HCHO adsorbed on (111)-oriented rhodium after prior adsorption of 1.9 C₅H₅ groups per nm², A = 1.57 nm² / optB88-vdW//rev-vdW-DF2 (remark: the same calculation in rev-vdW-DF2 missed its lab check on clean surfaces) / binding energy to the surface (negative if bound): -1.14 eV
SiH4 on Ru/Si-terminated CsCl-type RuSi(110) precovered with 14.4 Si atoms per square nanometre, A = 0.97 nm² / rev-vdW-DF2 (remark: this method missed its lab check on clean surfaces) / binding energy to the surface (negative if bound): -0.22 eV
SiH4 adsorbed on Ir(211) precovered with 1.6 acac per nm², 1.82 nm² cell, acac: acetylacetonate / optB88-vdW//rev-vdW-DF2 (remark: the same calculation in rev-vdW-DF2 missed its lab check on clean surfaces; the layer rearranges into a lower form than its reference; it may split as it lands; the search may have missed a lower arrangement of the layer) / binding energy to the surface (negative if bound): -0.32 eV
AlMe2(OiPr) adsorbed on bare In0.5Ga0.5As(110), coverage 0.51 per nm², intact / HSE06-D3//r²SCAN+rVV10 (remark: the same calculation in r2SCAN+rVV10 missed its lab check; the alloy is an ordered stand-in; counts from the monomer, though the vapour can be largely dimers) / ΔE_ads (negative means binding): -2.02 eV